First-principles data

crystal; space group; theory; result
H4MgO10Se2Zn; P-1, no. 2; MACE-MPA-0 (machine-learned potential); "S-wave velocity of the polycrystalline material 2.684 km s⁻¹; θD^el 396.5 K"
AlVRe2; F-43m; PET-OMAD-S (machine-learned potential); V/N 14.0 Å3/atom